Simulation summary

According to DFT (PBEsol), orthorhombic InPdAu2 (Pmmm) (remark: without LO-TO splitting) has a highest-frequency Γ mode without LO–TO splitting of 163 cm⁻¹.
At the vdW-DF-C09 level, tetragonal Co7Fe (P4/mmm) (ε_[100] = -1.5%, uniaxial) shows a DOS near E_F (about ±0.2 eV) of 1.163 states/eV per atom, a spin polarisation in the vicinity of the Fermi level of -57.54 % and a maximum local spin moment of 2.551 Bohr magnetons.
According to PBE+rVV10L, 4H-Ge (P63/mmc) (+2.25% biaxial strain in the (0001) plane) (remark: without LO-TO splitting) has a highest-frequency Γ mode without LO–TO splitting of 261 cm⁻¹. Measurements on unstrained Ge (diamond, Fd-3m) find a highest zone-centre phonon of 300.7 cm⁻¹ (single crystal, 298 K, Raman scattering).
According to DFT (r2SCAN), monoclinic InScN2 (P2/m) has a harmonic average of the effective mass of holes over crystal directions of 0.504 m_0.